Simulation summary

PBE0-D3(BJ)//ωB97X-D3(BJ) gives the gas-phase dissociative electron attachment e⁻ + Mo(EtCp)2 → Mo(EtCp)⁻ + EtCp (remark: not checked against measurements) a reaction threshold energy from thermochemistry at 0 K of 4.43 eV.

scalar-relativistic CCSD(T) gives a free pair of neutral scandium and rhenium atoms (lowest electronic state found, relative to the separate atoms) (remark: not checked against measurements) a pair interaction energy at an interatomic distance of 0.9 Å of 218.9 eV.

HISS gives interstitial Cl in amorphous In-Ga-Zn oxide (In:Ga:Zn = 1:2:1) (at a site where it rests at charge -1 as a chloride ion, with Cl bonded to Zn at 2.41 Å, Ga at 2.43 Å, Fermi level at the conduction band minimum, against ½Cl2) (remark: a learned potential made the glass; not checked against measurements; one site in one model; includes a lasting rearrangement of the glass) a formation energy at charge -1 of -1.29 eV.

RPBE + transition-state theory with a kT/h prefactor predicts that an In dangling bond (backed by two P and one O) near the interface of Al2O3 on In-terminated InP(001) (0.4 Å into the InP from interface 2, the lower cation-terminated (001) face of InP against Al2O3, total charge 0, reaction: In-H → bare In + H in a nearby bond) (remark: one path at one site in one model; the bonds that change differ from those named; not checked against measurements) has a log10 of the zero-point-energy-corrected forward reaction frequency in Hz (s⁻¹) at 125 °C of -1.2 and a log10 of the zero-point-energy-corrected forward reaction frequency in Hz (s⁻¹) at 400 °C of 4.8.

LAK ΔSCF on r2SCAN geometries predicts that the nearest metal to an H on metal at an O vacancy holding one H (charge -1; with two electrons trapped on metals) in amorphous indium-gallium oxide (1:1 In:Ga) (remark: not checked against measurements; a learned potential made the glass; some sites may ionize in a larger cell; most sites are probably less stable than at charge +1) has a 1-standard-deviation spread of the Ga 2p XPS chemical shift over the 7 sites at which that atom is gallium of 0.18 eV.

ωB97M-V//r2SCAN+rVV10 predicts that the reaction O-H* + AlEt3 → O-AlEt2* + C2H6 (AlEt3 = triethylaluminium) at a full inhibitor layer of (dimethylamino)trimethylsilane (bound by SiMe3(NMe2) + H* → SiC3H9* + C2H7N; 2.8 per nm²) on non-crystalline SiO₂ with 4.1 surface OH groups per square nanometer (1.45 nm² cell) (remark: not checked against measurements; one patch of a glass that a learned potential made; the slab has a lower form) has a TS energy relative to separated reactants of 0.87 eV, an activation barrier relative to the adsorbed state of 1.66 eV, a shift of the transition-state energy by the inhibitor, inhibited less uninhibited surface, each at its best site of 1.74 eV, an energy change of reaction from isolated reactants to adsorbed products of -2.29 eV and a reaction energy from the separated reactants to the separated products of -2.14 eV.

ωB97M-V//ωB97X-D3(BJ) gives gaseous SbCl2(SMe) (name: dichloro(methanethiolato)antimony) a S(3p) character of the hole left by vertical ionisation of 86 %, a Cl(3p) character of the hole left by vertical ionisation of 5 %, a H(1s) character of the hole left by vertical ionisation of 5 % and an rms radius of the hole orbital for vertical ionization of 1.6 angstrom.

r²SCAN predicts that H migration by the interstitial mechanism in TaB2 (P6/mmm) (remark: not checked against measurements; the real crystal is probably full of vacancies, unlike this ideal one) has a diffusion barrier in the (001) plane without zero-point correction of 0.42 eV and a ZPE-corrected diffusion barrier in the (001) plane of 0.41 eV.

RPBE gives Cu(111)-supported Rh5 cluster (lowest form found, unreacted with the surface) (remark: the same calculation in r2SCAN+rVV10 missed its lab check; the program warned about an electronic state) a binding energy per atom relative to isolated adatoms (positive = bound) of 0.88 eV, a single-atom removal energy, referenced to an isolated adatom on the surface of 1.00 eV, a per-atom energy with the bulk metal as zero of 1.13 eV, a cluster binding energy per atom with respect to atoms in vacuum (> 0 if bound) of 3.85 eV and a ΔE of fission into supported clusters of size 3 and 2 of 1.38 eV.

rev-vdW-DF2 gives the ALD surface step MoOCl₄* + Zn* → MoOCl₃* + ZnCl* on Mo(110) with 14.3 nm⁻² of preadsorbed Zn (1.12 nm² cell) (remark: this method missed its lab check on clean surfaces' barriers; the barrier may be too low, as DFT didn't follow the whole path; DFT didn't follow the whole path) a ΔE‡ from the separately adsorbed reactants of 0.17 eV.

ωB97M-V/SMD//B3LYP-D4 gives the oxidation of the Ge-Ge bond in the SiGe cluster model Ge(GeH₃)(SiH₃)(OH)-GeH₃ by aqueous H₂O₂ (3 further explicit waters, etchant at 1 mol/L, multistep oxidation) (remark: this method missed its lab check) a ΔG(separated reactants → reactant complex) at 25 °C of 19.9 kJ mol⁻¹, a ΔG(INT) vs. separated reactants (adduct, 25 °C) of 111.1 kJ mol⁻¹, a Gibbs free energy of TS2 (Ge–O formation, Ge–Ge and O–O cleavage, H transfer) relative to the separated reactants at 25 °C of 152.4 kJ mol⁻¹ and a Gibbs free energy change from the separated reactants to the product complex at 25 °C of -349.1 kJ mol⁻¹.

B2GP-PLYP-D3(BJ)//ωB97X-D3(BJ) predicts that the gas-phase dissociative electron attachment e⁻ + SiF2 → SiF + F⁻ (remark: not checked against measurements) has a reaction threshold energy from thermochemistry at 0 K of 3.19 eV.

ωB97M-V//ωB97X-D3(BJ) gives the gas-phase reaction Mo(MeCp)(CO)2(NO) + Si(OH)(NH2)3 → Mo(OSi(NH2)3)(CO)2(NO) + MeCpH (second reactant: a molecular model of a silanol on nitride; surface modeled: silicon nitride; MeCpH: 1-methylcyclopentadiene) (remark: another of the model's groups binds in the highest saddle, which may lie too low) an Eckart κ(T) for the highest transition state at T = 100 °C of 1, an Eckart κ(T) for the highest transition state at T = 200 °C of 1, an Eckart κ(T) for the highest transition state at T = 300 °C of 1 and an Eckart κ(T) for the highest transition state at T = 400 °C of 1.

optB88-vdW//r2SCAN+rVV10 predicts that the reaction RuO4 → RuO3* + O* on disordered RuO2 layer on Ru(0001), with 3.8 OH per nm² (a model of ruthenium's native oxide) (1.57 nm² cell) (remark: r2SCAN+rVV10 missed its lab check on barriers; a structure isn't fully relaxed; includes a rearrangement of the surface; its electronic state is in doubt; one patch of a glass that a learned potential made) has an activation barrier relative to the adsorbed state of 0.63 eV.

transition-state theory on HSE06-D3(BJ)//r2SCAN+rVV10 predicts that the reaction O-H* + HfCl4 → O-HfCl3* + HCl at a full inhibitor layer of HCOOH (bound by HCOOH + OH* → CHO2* + H2O; 6.7 per nm²), less one molecule per cell, on amorphous HfO2 with 6.7 OH per nm² (1.19 nm² cell, gas at 10 Pa) (remark: not checked against measurements; from a constrained structure, not a true saddle; one patch of a glass that a learned potential made; other bonds change too; with estimated vibrations) has a base-10 logarithm of the per-site net rate in s⁻¹ at 150 °C, assuming no competing reactions of -15.9, a base-10 logarithm of the per-site net rate in s⁻¹ at 250 °C, assuming no competing reactions of -11.3 and a base-10 logarithm of the per-site net rate in s⁻¹ at 350 °C, assuming no competing reactions of -9.6.

HSE predicts that scandium incorporated on the carbon sublattice (Sc_C) in beta-SiC (charge +3, Sc relaxed off the site, like an interstitial beside a vacancy) (remark: from a small supercell, whose images affect the defect strongly) has an interatomic distance from Sc to each of its 2 nearest Si among the neighbours of Sc and of its original site of 2.27 angstrom, an interatomic distance from Sc to each of its 4 nearest C among the neighbours of Sc and of its original site of 2.46 angstrom and a Sc···Si contact distance for the 3rd to 4th closest of the Si atoms adjacent to Sc or to its site before relaxation of 2.76 angstrom.

r²SCAN predicts that Pca2₁ HfO₂ with In on 12.5% and Ta on 12.5% of the cation sites (stress-free, one quasi-random Hf24In4Ta4O64 cell, uniform polarization reversal with oxygen crossing the cation planes, through Pbcm) (remark: not checked against measurements) has a polarisation switching barrier of 167.2 meV per formula unit, an E_reversed − E_initial (dopants fixed in place) of 2.2 meV per formula unit and a P_s = ΔP/2 along the c axis of 70.6 μC cm⁻².

r2SCAN+rVV10 gives O-deficient, In-doped monoclinic HfO₂ (P21/c), 6.25% of cation sites holding In and 1.56% of O sites empty for charge neutrality (clamped to the polar phase's (111) plane at 0% biaxial strain, in its own lowest orientation, one quasi-random Hf30In2O63 cell) (remark: the monoclinic phase is strongly distorted) a mean In charge state from Bader partitioning, positive for electron loss of 1.99 e, a mean Hf charge state from Bader partitioning, positive for electron loss of 2.73 e and a mean O charge state from Bader partitioning, positive for electron loss of -1.36 e.

r2SCAN+rVV10 predicts that cubic rocksalt (B1) ZnO with 16.7% cadmium substitution on the cation sublattice (stress-free, one quasi-random Zn40Cd8O48 cell) (remark: not checked against measurements) has an a-axis lattice constant of 4.336 angstrom.

LAK on r2SCAN geometries gives an O atom (bonded to 1 Ga and 2 Zn; 2.77 Å from the defect) at interstitial H (charge -1; as H on metal; nearest metals Zn at 1.6 Å, Zn at 1.7 Å, Zn at 2.9 Å, Ga at 3.0 Å and Zn at 3.2 Å) in amorphous Ga-Zn oxide (Ga:Zn = 1:2) (remark: such values missed their lab check; a learned potential made the glass; usually not the lowest form at this charge) a ¹⁷O quadrupolar coupling constant C_Q of -2.38 MHz.

rev-vdW-DF2//r2SCAN+rVV10 predicts that the reaction Si2H6(g) + H* → Si2H5* + H2(g) (exchange with a surface group; the molecule's Si atom gives one of its own H atoms to the leaving group, and takes the surface's) at a surface Si atom on H-covered Si(111) (1.15 nm² cell) (remark: not checked against measurements) has an activation energy E_a measured from the adsorbed state of 2.04 eV, an E_TS relative to the separated reactants of 1.79 eV, a reverse barrier from the adsorbed products of 2.23 eV and an overall E_a (max. rise from any state to a later state, incl. desorption) of 2.04 eV.

r²SCAN gives Mo on Y's site in rhombohedral YOF (R-3m) (remark: the spin is unsure) a number of unpaired electrons (q = +3) of 0.0, a number of unpaired electrons (q = +2) of 1, a number of unpaired electrons (q = +1) of 2, a number of unpaired electrons (q = 0) of 3, a number of unpaired electrons (q = -1) of 4 and a number of unpaired electrons (q = -2) of 3.

r2SCAN+rVV10 predicts that the reaction Y(CH3)3* → Y vacancy + Y(CH3)3(g) at a top Y atom (originally bonded to 8 F) on YF₃ (010) surface (1.66 nm² cell) (remark: not checked against measurements) has an etch product desorption energy of 5.04 eV.

ωB97X-D3(BJ) predicts that gaseous In(NMe3)⁻ (triplet, anion of: (trimethylamine)indium) (remark: more diffuse functions might bind the anion more; the ion is at best metastable) has an internuclear separation R(In–N) of 2.747 angstrom.

scalar-relativistic r2SCAN predicts that an isolated pair of neutral Cu and Tc atoms (lowest electronic state found, the interaction energy over the bare nuclei's repulsion) (remark: not checked against measurements) has an interatomic screening function at 0.7 Å separation of 0.0219 and an interatomic screening function at 0.8 Å separation of 0.0144.

ωB97X-D3(BJ) gives the product complex of the gas-phase ligand exchange Ni(acac)2 + AlH3 → NiH(acac) + AlH2(acac) (triplet; acac: acetylacetonate) a length of the additional Ni-Al bond between the two reactants of 2.69 angstrom, a Ni–Al Mayer BO (additional inter-reactant bond) of 0.25, a length of the additional Ni-H bond between the two reactants of 1.69 angstrom, a Ni–H Mayer BO (additional inter-reactant bond) of 0.42, a length of the additional O-Al bond between the two reactants of 1.98 angstrom and an O–Al Mayer BO (additional inter-reactant bond) of 0.39.

ωB97M-V/SMD//B3LYP-D4 gives Si-O bond breaking by H₃PO₄(aq) in SiO₂ modeled as a SiF₃-OSi(OSiH₃)₃ cluster (3 further explicit waters, etchant at 1 mol/L, associative path) (remark: this method missed its lab check) an electronic energy change on forming the reactant complex from the isolated reactants of -54.5 kJ mol⁻¹, an E_el(TS1, Si-O formation) − E_el(separated reactants) of -53.8 kJ mol⁻¹, a ΔE_elec of the first intermediate (adduct) vs. separated reactants of -73.3 kJ mol⁻¹, a ΔE_elec of the H-transfer transition state TS2 vs. separated reactants of -35.2 kJ mol⁻¹, an electronic energy of the second intermediate (adduct) relative to the isolated reactants of -37.6 kJ mol⁻¹ and a third-step (Si–O bond scission) transition-state electronic energy relative to the reactants at infinite separation of -27.3 kJ mol⁻¹.

GGA-PBEsol predicts that polar orthorhombic (Pca21) ZrO2 with Ce on 3.12% of the cation sites (stress-free, one quasi-random Zr31CeO64 cell, uniform polarization reversal with oxygen crossing the cation planes, through Pbcm) (remark: the same calculation in r2SCAN+rVV10 missed its lab check; real films switch at far lower fields) has an E_c,int from the path's maximum slope, forward direction of 14.1 MV/cm and an E_c (intrinsic, max. path slope, backward) of 14.1 MV/cm.

rev-vdW-DF2//r2SCAN+rVV10 predicts that a rearranged configuration of the OH-covered amorphous InGaZnO₄ surface after exchange of 3.4 OH groups per nm² for Cl (1.16 nm² cell) (remark: a rebuilt layer, which a real surface needn't reach; one patch of a glass that a learned potential made) has a vacuum-level shift ΔE_vac from the unmodified surface, with the slab-interior potential as reference of 0.73 eV.

ωB97M-V/SMD//B3LYP-D4 predicts that the first transition state in the aqueous oxidation of the Si-H bond of Si(SiH3)(NH2)(OH)-H (a cluster model of silicon with nitrogen) by HO2⁻ (3 further explicit waters, etchant at 1 mol/L, multistep oxidation; at this point: Si-O forms) has a Si-H Wiberg bond order (bond to the leaving group) of 0.83, an IAO net charge q(Si) of the central atom of 1.15 e, an intrinsic atomic orbital (IAO) charge of the departing hydrogen of -0.24 e and a Si-O Wiberg bond order (forming bond) of 0.17.

ωB97M(2)//PBE0-D3(BJ) predicts that the gas-phase reaction MgCp(CF3) → MgCp + CF3 (remark: not checked against measurements) has a ΔH_diss(298 K) of the bond of 282.7 kJ mol⁻¹.

PBEsol on HSE06 geometries predicts that a defect pair of an oxygen vacancy defect and carbon incorporated on the oxygen sublattice (Vac_O–C_O) in alpha-Al₂O₃ (No. 167) (charge +1, spin 1/2, about C1 symmetry, nucleus: O with 4 Al at 1.87 to 1.98 Å, 2.82 Å from the atom with the most spin) has a Fermi contact hyperfine coupling a_iso of ¹⁷O of -8.11 MHz, a ¹⁷O anisotropic hfi parameter (A∥ − a)/2 of -3.24 MHz, a nuclear quadrupole coupling constant of ¹⁷O of 1.76 MHz and a local spin population from Voronoi analysis of 0.019 electrons.